Within HISS, a V_S⁰ center in tavorite LiFeSO4F (32 atoms per supercell) (remark: doubtful: a reported test of magnetic order or of stability may not show what is said of it) is found to have a net spin magnetization integrated over the cell of 0.000 μB and a max. atomic spin moment ms of 4.171 μB.
The (001) surface of TlNiO3 (Pnma) (7.8 Å film) was studied in HSE (remark: doubtful), where its computed band gap Eg equals 0.73 eV.
LuScS2Br2 (Pmm2, #25) was studied in HISS, where its computed band gap Eg equals 3.72 eV.
A neutral I vacancy (site 1 of 2) in NbOBrI2 (C2) (30-atom cell, from the pure elements) was studied in r²SCAN+D3(BJ), where its E_form equals 1.76 eV.
LaMo2Si2C (P4/mmm, #123) was studied in r²SCAN, where its atomic volume equals 16.4 Å3/atom.
Within HSE, BaPb2Zr3O9 (C2) is found to have a formation enthalpy of -2.88 eV/atom.
Within r²SCAN, Zr2Nb9 (C2/m) is found to have an average DOS within approximately ±0.4 eV of the Fermi level of 1.285 states/eV per atom.
The (100) surface of CaMgIn (P4/nmm, #129) (thickness t = 13.3 Å) was studied in rev-vdW-DF2, where its work function Φ equals 3.34 eV.